DFT results

PET-OMat-S (machine-learned potential) predicts that SrNi4P2 (P42/mnm) has a lowest zone-centre optic mode frequency (negative when imaginary) of 105.9 cm-1.
DFT (r2SCAN) gives the (10-10) surface of BaNiGa2 (R-3m) (6.0 Å film) an average nearest-neighbor distance ⟨dNN⟩ of 2.592 angstrom, a distance between the top and bottom atomic planes of the slab of 4.959 angstrom and a minimum distance between any two atoms of 2.237 angstrom.
DFT (PBEsol) predicts that NiRh4 (Immm) has a Debye characteristic temperature from elastic data of 495.8 K.
TM predicts that Re substituting for In in zinc-blende InAs (F-43m) (1 in 16) has an energy of substitution of 3.22 eV.
Hartree-Fock gives NaAg3ZrSeS3 (R3m) a theoretical band gap of 7.89 eV.
hybrid DFT (HSE06) gives Te on the Se site (Te_Se) (site 1 of 2) in a sheet of In2SSe2 (on 1 of 8 sublattice sites) a theoretical largest energy gap near the Fermi level of 1.987 eV and a theoretical energy gap between occupied and unoccupied states of 1.987 eV.
PBEsol+DMFT predicts that CuV2O6 (P-1) has a largest persistent d-electron local moment in the paramagnet of 0.776 Bohr magnetons and a largest equal-time local magnetic moment of any d shell of 1.452 Bohr magnetons.
DFT (PBEsol) predicts that Re on the W site (Re_W) (next to 8 Al and 4 Cu) in Al10CoCuW4 (P4/mmm) (doped with 25% rhenium) has a DOS near EF (about ±0.4 eV) of 0.423 states/eV per atom, a near-EF spin polarization of -21.83 %, a total spin magnetic moment of the cell of 1.707 Bohr magnetons and a maximum local spin moment of 1.127 Bohr magnetons.
mBEEF gives PtRhScSn (I-4m2) (remark: doubtful: it includes the strain energy of another functional's geometry) a formation energy per atom of -0.99 eV per atom.
hybrid DFT (HSE06) gives a neutral Zr-on-Mg antisite (Zr_Mg) in MgSnZr2 (I4/mmm) (36 atoms/cell) a DOS near EF (about ±0.4 eV) of 0.518 states/eV per atom.
DFT (r2SCAN) predicts that Nb4Si3 (I4/mmm) has a mean atomic volume of 16.0 A^3/atom.
DFT (PBEsol) gives CoFe2Ni4 (I4/mmm) a theoretical band gap of 0.00 eV.